triclinic C7H10O5 [P1, #1]
functional: r2SCAN+rVV10
ΔEf: -0.5 eV/atom

Na2Mn2PdO6 [C2/m]
functional: r2SCAN+U
ΔEf: -1.7 eV/atom

Ca2CoO4 [P21/c]
functional: r2SCAN+U
ΔEf: -2.3 eV/atom

trigonal NaRhTe2 [P-3m1, #164]
functional: r2SCAN+rVV10
ΔEf: -0.7 eV/atom

monoclinic Cu3ZnF8 [Cm, #8]
functional: r2SCAN+U
ΔEf: -2.0 eV/atom

orthorhombic LaMgCo [Cmcm, #63]
functional: r2SCAN meta-GGA
ΔEf: 0.0 eV/atom

tetragonal DyAu2Si2 [I4/mmm, #139]
functional: r2SCAN meta-GGA
ΔEf: -0.6 eV/atom

orthorhombic CsAgMgS2 [Cmme, #67]
functional: r2SCAN+rVV10
ΔEf: -1.2 eV/atom